crystal & case & theory & remark & segregation energy at the most stable site, relative to a substitutional site in bulk Mo (negative = favorable segregation) [eV] \\
\hline
Cu at the Σ9 (221)[1-10] symmetric tilt grain boundary in bcc Mo & one solute atom per 0.89 nm² & DFT (PBEsol) & the same calculation in r2SCAN missed its lab check & -1.37 \\